aqueous cleavage of the Si-O bond of Si(OH)3-OB(OH)3⁻ (a cluster model of borosilicate glass) by two HF, 3 further explicit waters, etchant at 1 mol/L, its parts already together, associative path
functional: ωB97M-V/SMD//B3LYP-D4
remark: this method missed its lab check
electronic energy of the reactant complex relative to the isolated reactants: -89.6 kJ mol⁻¹
E_el(TS1, Si-F formation) − E_el(separated reactants): -52.3 kJ mol⁻¹
electronic energy change from the separated reactants to the first intermediate (adduct): -59.3 kJ mol⁻¹
ΔE_elec of the H-transfer transition state TS2 vs. separated reactants: -37.5 kJ mol⁻¹
electronic energy change on forming the second intermediate (an adduct) from the isolated reactants: -79.6 kJ mol⁻¹
TS3 electronic energy (Si-O bond breaks, vs. free reactants): -78.1 kJ mol⁻¹

rutile tin dioxide, In-In pair (In_Sn–In_Sn), charge +1, spin 3/2, about C1 symmetry, nucleus: O with 2 Sn at 2.16 to 2.17 Å and 1 In at 2.29 Å, 2.93 Å from the atom with the most spin
functional: PBEsol on HSE06 geometries
remark: a lower, rearranged state exists; a state with opposed spins is lower; the ground state is unsure; not a gapped ground state in this method
¹⁷O A_iso: -6.04 MHz
electron–nuclear dipolar coupling constant T for ¹⁷O (A∥ = A_iso + 2T): -22.7 MHz
eQV_zz/h at the ¹⁷O nucleus: -3.59 MHz
spin-up minus spin-down electron count in the atom's Voronoi cell: 0.493 electrons

the reaction HCOOH* → COOH* + H* on Ru(10-15) precovered with 5.9 C2H5 per nm², 1.35 nm² cell
functional: rev-vdW-DF2
remark: not checked against measurements; the layer rearranges into a higher form than its reference, and a lower one may exist; the layer rearranges into a lower form than its reference; the layer has a lower arrangement that the search missed; the search may have missed a lower arrangement of the layer
reaction energy relative to isolated adsorbed species, without coadsorbate interactions: -0.71 eV

single Co adatom on Ta(110) with Ag in a quarter of its top layer
functional: RPBE
remark: not checked against measurements; functionals disagree on its spin; the added element's arrangement is assumed
lowest hopping diffusion barrier: 1.127 eV
E_a (exchange mechanism, adatom with surface atom): 0.623 eV

wurtzite zinc oxide, In-vacancy pair (In_Zn–V_Zn), net spin 2 μB at charge +1 and 1 μB at charge 0
functional: HISS + one-dimensional multiphonon theory with HSE06 coupling
remark: from an extrapolated curve; other routes probably dominate; such values missed their lab check badly, and real capture can be far faster
direct multiphonon electron capture cross-section at room temperature, charge state +1: 3e-20 cm²

gaseous NEtMe2, name: ethyldimethylamine
functional: binary-encounter-Bethe (BEB) theory on G0W0 levels//ωB97X-D3(BJ)
remark: not checked against measurements
electron collisional ionisation rate coefficient in a Maxwellian plasma with kT_e = 2 eV: 3.5e-16 m³/s
electron collisional ionisation rate coefficient in a Maxwellian plasma with kT_e = 3 eV: 2.7e-15 m³/s
electron collisional ionisation rate coefficient in a Maxwellian plasma with kT_e = 5 eV: 1.8e-14 m³/s
electron collisional ionisation rate coefficient in a Maxwellian plasma with kT_e = 10 eV: 9.7e-14 m³/s

interstitial H near the interface of HfO2 on Ga-terminated GaAs(001), 0.7 Å into the amorphous HfO2 from interface 2, the lower cation-terminated (001) face of GaAs against HfO2, bonded to 1 O at charge +1, bonded to 1 O at charge -1
functional: HSE06
remark: one site in one model; a metastable level; the H stays a proton, with its electrons on the stack's own atoms; this method missed its lab check
0/-1 CTL relative to the GaAs VBM: 1.09 eV
E_CBM(GaAs) − ε(0/-1): 0.16 eV
thermodynamic transition level ε(0/-1) relative to the valence band maximum of amorphous HfO2: 3.28 eV
trap depth below the conduction band of amorphous HfO2, 0/-1 transition: 2.27 eV

tantalum nitride (space group P-6m2, hexagonal), brittle cleavage on a (10-10) plane containing an interstitial oxygen layer, WC-type structure, 2.95 O per nm² or 1 per 4 primitive cells of the plane, neutral cell, cut between atomic planes 1.70 Å apart, with N outermost on one side and Ta on the other
functional: RPBE on rescaled r2SCAN geometries
remark: not checked against measurements; may be of another magnetic state
change in rigid work of separation per O atom relative to the pure crystal: -2.72 eV
peak cohesive stress in unrelaxed cleavage, approximated by the stress at r2SCAN's peak-stress opening: 44.9 GPa
relative change in maximum cleavage stress with respect to the pristine crystal, estimated at the separation where the r²SCAN traction peaks: -18.9 %

the gas-phase dissociative electron attachment e⁻ + Sc(NMe2)2(OH) → Sc(NMe2)2⁻ + OH
functional: PBE0-D3(BJ)//ωB97X-D3(BJ)
remark: not checked against measurements
0 K thermochemical threshold energy: 4.87 eV

As-vacancy defect close to the Al2O3-on-InAs(001) interface (InAs termination: In), 8.2 Å into the InAs from interface 2, the lower cation-terminated (001) face of InAs against Al2O3, at a site bonded to 4 In
functional: HSE06
remark: one site in one model; a charge may be bound only by the small cell; this method missed its lab check
effective correlation energy U for defect charge q = -1: 0.65 eV

aqueous HF-assisted H2O2 oxidation of the Si-H bond of SiH(GeH3)2-H, a cluster model for SiGe, 3 further explicit waters, etchant at 1 mol/L, its parts already together, multistep oxidation
functional: LC-ωPBE-D3(BJ)/SMD//B3LYP-D4
remark: this method missed its lab check; the change with temperature is unreliable
log10 of the reaction rate per bond in 1/s from the Eyring equation at 80 °C with the preassociated etchant complex at 1 M: -12.9

gas-phase reaction Hf(iPr)(OMe)3 → Hf(OMe)3 + iPr
functional: a collision-limit estimate on PBE0-D3(BJ)
remark: not checked against measurements
upper-limit estimate of log10(k_∞ / s⁻¹) at T = 200 °C: -9.2
upper-limit estimate of log10(k_∞ / s⁻¹) at T = 300 °C: -4.0
upper-limit estimate of log10(k_∞ / s⁻¹) at T = 400 °C: -0.4